m-ZrO2, complex formed by Mg at the Zr position and N at the O position, q = +2, S = 1/2, 3-fold coordinated O site with a mean Zr–O distance of 2.09 Å, approximate C1 symmetry
functional: r2SCAN on HSE06 geometries
total spin population on the Mg atoms: 0.02 electrons
total spin population on the N atoms: 0.54 electrons
total spin population on the O atoms: 0.38 electrons
total spin population on the Zr atoms: 0.06 electrons

amorphous In-Zn mixed oxide with a molar In-to-Zn ratio of 5:1, O atom (neighbours In at 2.08 Å (which has 5 O), In at 2.12 Å (5 O), In at 2.15 Å (6 O); 3.88 Å from the defect) at an O vacancy (charge 0; the missing O was bonded to 3 In; nearest metals In at 1.6 Å, In at 1.7 Å, In at 2.0 Å and In at 3.8 Å)
functional: HSE06 on r2SCAN geometries
remark: such values missed their lab check; a learned potential made the glass; the sign means little, as η is near 1
¹⁷O NMR quadrupolar coupling parameter C_Q: -2.78 MHz
asymmetry parameter η of the electric field gradient tensor: 0.91

rhombohedral perovskite AlLaO3, Pt at the La position, μ_i = μ_i(pure element) for every species
functional: HSE06 hybrid DFT
remark: a hybrid suits this metal reservoir poorly; not checked against measurements
E_form (E_F at midgap): 10.61 eV
stable charge state q at midgap E_F: -1 e
E_f(q = +3, E_F = E_VBM): 7.77 eV
E_f(q = +1, E_F = E_VBM): 9.43 eV
E_f(q = 0, E_F = E_VBM): 10.85 eV
E_f(q = -1, E_F = E_VBM): 13.35 eV

Ti(OiPr)4 adsorbed on bare Cu2O(111), coverage 0.81 × 10¹⁴ cm⁻², molecular state
functional: ωB97M-V//r2SCAN+rVV10
remark: not checked against measurements
E_slab+ads − E_slab − E_ads,free: -3.74 eV

Si0.5Ge0.5(100)-2×1 capped with one Cl per dimer atom, etch step (*Ge)SiCl3 + Cl(g) → *Ge• + SiCl4(g) (Cl• breaking the last Si-Ge back bond, from the Si side; once the site has reacted with 2 Cl2), at a site where one Si atom starts bonded to Cl at 2.07, Cl at 2.07, Cl at 2.09, Cl at 2.68, Ge at 2.55 Å, 1.22 nm² cell
functional: r2SCAN+rVV10
remark: includes the strain of a crowded layer; one random arrangement of the alloy
ZPE correction to E_a (from the adsorbed state): 0.00 eV

*WF6 + *Zn → *WF5 + *ZnF on W(110)
functional: r2SCAN+rVV10//rev-vdW-DF2
remark: the same calculation in rev-vdW-DF2 missed its lab check; an adsorbed state has a lower form, perhaps behind a barrier; only an estimate, as no saddle converged; further bonds break past the saddle; the top lies below the separated reactants or products
energy barrier measured from the isolated adsorbed reactants: -0.04 eV

the reaction (Cp)* → CHCHCHCHCH* on Rh(100)
functional: harmonic transition-state theory on r2SCAN+rVV10//rev-vdW-DF2
remark: the same calculation in rev-vdW-DF2 missed its lab check on barriers
log10(k_1/s⁻¹), forward step, T = 200 °C: 2.1
log10(k_1/s⁻¹), forward step, T = 300 °C: 3.9
log10(k_1/s⁻¹), forward step, T = 400 °C: 5.2
log10(k_−1/s⁻¹), reverse step, T = 300 °C: 7.3

magnesium and silicon co-doped AlN, hexagonal BN-like polymorph with planarity enforced, 16.7% and 16.7% of cation sites respectively, epitaxial constraint: wurtzite-phase (0001), biaxial strain +3%, single quasirandom configuration, Al32Mg8Si8N48
functional: HSE06 on r2SCAN+rVV10 geometries
remark: not checked against measurements
highest occupied eigenvalue with the wurtzite film's set to zero (anion alignment): 0.62 eV
bottom of the conduction band relative to that in the wurtzite film after aligning at the anion sites: 0.79 eV